- Pb₄SSe₂Te (space group C2/m, No. 12), (001) surface, thickness t = 7.1 Å: PBEsol (remark: doubtful: the cell's symmetry or starting geometry may have kept it from a lower structure) specific surface energy 0.65 J m⁻²
- Mg₃Zn₅S₅Te₃ (space group P3m1, No. 156), neutral O at an interstitial site, 48 atoms/cell: PBEsol computed E_LUMO − E_HOMO 0.000 eV